DFT results

Compound & Space group & System & Functional & Remark & Result & experimental value \\
\hline
Pt2SSe2Te & P3m1 & - & hybrid DFT (HSE06) & - & DOS within ~0.2 eV of EF 0.110 states/eV per atom & - \\
Ga2Al2N3P & Cm, No. 8 & - & DFT (PBEsol) & - & cell volume per atom 12.9 Å^3/atom & - \\
Sn4AgCo & P4/mmm, No. 123 & keeping the CoCuSn4 lattice & TPSS & - & DOS within ~0.2 eV of EF 0.435 states/eV per atom & - \\
Al4InPAs4 & R3m, No. 160 & - & vdW-DF3-opt1 & - & cell volume per atom 23.5 Å^3/atom & - \\
RbAlGeBr6 & P312 & - & PET-OMat-S (machine-learned potential) & - & E_f -1.22 eV atom⁻¹ & - \\
B3 aluminum antimonide & - & under biaxial strain of +1.6% in the (110) plane & rSCAN & - & computed energy gap 1.35 eV & unstrained AlSb (zincblende, F-43m): band gap 1.65 eV \\
CrMnB2 & Amm2, No. 38 & - & OFR2 & - & cell volume per atom 8.2 Å^3/atom & - \\
Sn5S4Te & C2/m & - & DFT (r2SCAN) & - & ⟨dNN⟩ (Sn site, 6-fold coordination) 2.978 Å & - \\
WMoTi4C4 & Pm, No. 6 & under biaxial strain of +0.75% in the (001) plane & DFT (PBEsol) & - & cell volume per atom 11.5 Å^3/atom & - \\
PbCdBr2I2 & C2/m & +1.12% shear strain between [010] and [001] & HSE06+D3 & without LO-TO splitting & highest optical phonon frequency at Γ 134 1/cm & - \\
ZrBaAs2O8 & P-3m1, No. 164 & - & hybrid DFT (HSE06) & - & computed energy gap 5.60 eV & - \\
AlV & Cmmm, No. 65 & - & HISS & - & DOS within ~0.2 eV of EF 0.318 states/eV per atom; average band velocity magnitude at EF 5.336 10⁵ m/s & - \\
Cu2PbSrSb2 & P-3m1, No. 164 & - & DFT (LDA) & - & computed energy gap 0.00 eV & - \\
Ge4PbC3 & P3m1 & - & LAK & doubtful: it includes the strain energy of another functional's geometry & E_f 0.91 eV atom⁻¹ & - \\
TaHf3C & Pm-3m, No. 221 & - & SevenNet-l3i5 (machine-learned potential) & - & longitudinal wave velocity of the polycrystalline aggregate 3.802 km s⁻¹; aggregate shear-wave velocity VS 1.814 km s⁻¹; ΘD (elastic) 229.5 K & - \\
SnCuPdLu & F-43m, No. 216 & - & DFT (PBEsol) & - & min. optical phonon freq. at Γ (imag. as negative) 97.41 1/cm & - \\
TaIr4Al5 & P4/mmm & - & MACE-MPA-0 (machine-learned potential) & - & min. optical phonon freq. at Γ (imag. as negative) 59.45 1/cm & - \\
NaRb2P & P63/mmc, No. 194 & (0001) biaxial strain, ε∥ = +1.5%, ε⊥ = 0 & DFT (r2SCAN) & - & min. optical phonon freq. at Γ (imag. as negative) 50.95 1/cm & - \\
SnPb2STeSe & C2, No. 5 & - & RPA@r2SCAN & doubtful: the cell and its end members may not have kept one structure & E_mix (ref. Pb2SnSSe2 and Pb2SnSTe2, both Imm2) 15.74 meV/atom & - \\
NiFe2Mn & R-3m, No. 166 & - & MEAM (force field) & - & min. optical phonon freq. at Γ (imag. as negative) 78.97 1/cm & - \\
Cu2PdFe & P4mm, No. 99 & - & hybrid DFT (HSE06) & - & DOS within ~0.2 eV of EF 0.344 states/eV per atom; spin polarisation near the Fermi level -35.60 %; largest single-site spin moment (m_max) 3.455 μ_B & - \\
ZnPtRhNb & I-4m2, No. 119 & - & DFT (PBEsol) & - & K0 235 GPa & - \\
Ba2O5I & C2, No. 5 & - & SevenNet-0 (machine-learned potential) & - & cell volume per atom 21.7 Å^3/atom & - \\
Ir2MoTa & Pmmm, No. 47 & - & DFT (PBEsol) & - & Hill-averaged Poisson ratio 0.289; longitudinal wave velocity of the polycrystalline aggregate 5.379 km s⁻¹; aggregate shear-wave velocity VS 2.932 km s⁻¹; ΘD (elastic) 394.3 K & - \\
AlInNi2Pt2Ti2 & P-4m2, No. 115 & - & DFT (LDA) & doubtful: it includes the strain energy of another functional's geometry & E_f -0.69 eV atom⁻¹ & - \\
Cd8S3SeTe4 & P3m1, No. 156 & - & PET-OMat-S (machine-learned potential) & without LO-TO splitting & highest optical phonon frequency at Γ 263 1/cm & - \\
AuAgPt2Zr8 & I4/mmm, No. 139 & - & DFT (LDA) & - & computed energy gap 0.00 eV & - \\
Ga3AlP2Sb2 & Amm2 & - & TASK & - & computed min. direct gap 1.085 eV & - \\
SrSbAs & P3m1 & - & DFT (PBEsol) & without LO-TO splitting & highest optical phonon frequency at Γ 118 1/cm & - \\
Al3Cu4Ti & I4/mmm, No. 139 & - & PET-OMat-S (machine-learned potential) & - & cell volume per atom 13.6 Å^3/atom & - \\
MoPt2 & Immm & -1.5% uniaxial strain along [100], other dimensions held & PET-OMat-S (machine-learned potential) & without LO-TO splitting & highest optical phonon frequency at Γ 186 1/cm & - \\
InLa7 & Fm-3m, No. 225 & +3% uniaxial strain parallel to [110] & hybrid DFT (HSE06) & - & computed energy gap 0.00 eV & - \\